Simulation summary

| Compound | Case | Method | Remark | Result |
|---|---|---|---|---|
| CH2NH2* splitting into CH2* and NH2* on the (110) facet of D0₂₃-ZrAl3, Al-terminated | - | rev-vdW-DF2 | not checked against measurements | ΔE_rxn (species adsorbed separately) -1.22 eV |
| amorphous Ga-Zn oxide (Ga:Zn = 1:1) | O atom (bonded to 1 Ga and 2 Zn at 1.81 to 2.01 Å), defect-free, quenched sample 4 | HSE06 on r²SCAN geometries | such values missed their lab check; a learned potential made the glass | ¹⁷O quadrupole coupling C_Q (eQV_zz/h) 5.10 MHz |
| regular Si-Si bond + F, near the SiO2/Si0.5Ge0.5(001) interface (Si0.5Ge0.5 strained to Si) | Si0.5Ge0.5 side of interface 1, d = 1.6 Å | HSE06 | one site in one model; not checked against measurements | F binding energy at fixed charge state q = +1 (free-atom reference, positive = bound) 5.38 eV; E_b vs. free F atom (E_F = E_V of Si0.5Ge0.5, positive when bound) 3.99 eV; F binding energy relative to the gas-phase atom (positive when bound, E_F midway between the VBM and CBM of Si0.5Ge0.5) 3.62 eV |
| reaction Ir(EtCp)(chd)* → Ir(cyclo[CH2CHCHCHCHCH])(EtCp)* + H* on Ir(211) precovered with 7.7 O per nm² | 1.82 nm² cell, chd: 1,3-cyclohexadiene | harmonic transition-state theory on r²SCAN+rVV10//rev-vdW-DF2 | the same calculation in rev-vdW-DF2 missed its lab check on clean surfaces' barriers; an adsorbate's ring lies on the surface, and has nearly left its metal; a lower path may have been missed; may be too fast, as any rise to the separated fragments isn't counted | log10 of the rate constant of the forward reaction in s⁻¹ at 200 °C 12.3; log10 of the rate constant of the forward reaction in s⁻¹ at 300 °C 12.4; log10 of the rate constant of the forward reaction in s⁻¹ at 400 °C 12.5 |